Simulation summary

| crystal | symmetry | theory | remark | ΔE_mix vs. P3̄m1 Sn₂SeS₃ and P3̄m1 Hf₂SeS₃ [meV atom⁻¹] |
|---|---|---|---|---|
| HfS₃SeSn | C2/m | r²SCAN+rVV10 | - | 48.82 |
| Hf₃S₆Se₂Sn | C2/m | revPBE | doubtful: it includes the strain energy of another functional's geometry | 37.62 |